[one-shot HSE06 on r2SCAN+rVV10 orbitals and geometries] slab model of the antipolar orthorhombic Pbca Hf0.5Zr0.5O2 (100) surface (free-standing, 6 cation layers), indexed on a 10.0 × 5.2 × 5.1 Å cell, Hf and Zr in alternate planes, with 1 × (3 O replaced by 2 N) on each face per 27 Å² cell (remark: not checked against measurements; the k-mesh can miss a band edge): higher of the two faces' vacuum levels minus the valence band edge energy = 7.11 eV, depth of the valence band maximum below the lower of the two surface vacuum levels = 5.76 eV, electron affinity (E_vac − EC), higher-E_vac face = 3.76 eV, E_vac − E_CBM on the side where the vacuum level is lower = 2.41 eV, theoretical band gap Eg (counting any surface states) = 3.34 eV